Calculated properties

an isolated pair of neutral Xe and Pb atoms, lowest electronic state found, relative to the separate atoms by scalar-relativistic LDA (remark: not checked against measurements) -> energy relative to the separated atoms at R = 0.4 Å 9308.8 eV, energy relative to the separated atoms at R = 0.45 Å 6549.3 eV, energy relative to the separated atoms at R = 0.5 Å 4769.0 eV, energy relative to the separated atoms at R = 0.6 Å 2674.6 eV, energy relative to the separated atoms at R = 0.7 Å 1561.7 eV, energy relative to the separated atoms at R = 0.8 Å 959.3 eV
EtCOOH adsorbed on bare Ru(0001), coverage 0.99 per nm², intact by vdW-DF2 (remark: the same calculation in r2SCAN+rVV10 missed its lab check) -> electronic adsorption energy ΔE_ads, exothermic negative -0.72 eV
amorphous Si3N4, surface groups: 4.3 NH2/nm² + 4.3 NH/nm², reaction [CHO2]* + Hf(NMe2)4 → NMe2* + [CHO2]Hf(NMe2)3 (Hf(NMe2)4 = tetrakis(dimethylamido)hafnium) at a full inhibitor layer of HCOOH (bound by HCOOH + NH2* → CHO2* + NH3; 4.3 per nm²), 1.16 nm² cell, gas at 10 Pa by transition-state theory on rev-vdW-DF2//r2SCAN+rVV10 (remark: not checked against measurements; an unconfirmed saddle; its edge-sharing tetrahedra may be unusually reactive; one patch of a glass that a learned potential made; other bonds change too; the slab has a lower form; with estimated vibrations) -> decadic logarithm of the rate coefficient in s⁻¹ for reaction out of the adsorbed state at 250 °C 3.3
As2Se3 (space group C2/m), W on As's site, on the 4i site with 6 Se neighbours at a mean 2.68 Å, in the growth that favours it most, with chemical potentials relative to the elements of -1.43 eV for W and 0 eV for As by r2SCAN+rVV10 with HSE06 band edges (remark: not checked against measurements) -> E_f(q = +3, EF = E_VBM) 0.22 eV, E_f(q = +2, EF = E_VBM) 0.61 eV, E_f(q = +1, EF = E_VBM) 1.00 eV, E_f(q = 0, EF = E_VBM) 1.77 eV, E_f(q = -1, EF = E_VBM) 2.58 eV, E_f(q = -2, EF = E_VBM) 3.59 eV